DFT results

- SiO2 on (110)-oriented Si, Si atom (bonded to 1 O at 1.87 Å and 3 Si at 2.34 to 2.38 Å; 2.5 Å from the defect's centre; 0.8 Å into the Si from the interface) at interstitial H (charge +1; 1.2 Å into the amorphous SiO2 from the interface) in a stack: r2SCAN ΔSCF on HSE06 geometries (remark: atoms' shifts narrowly missed their lab check; one small model of the interface; the frozen core made Si's shifts 12% too large in test molecules) Si 2p core-level shift relative to the same atom in the defect-free structure 0.77 eV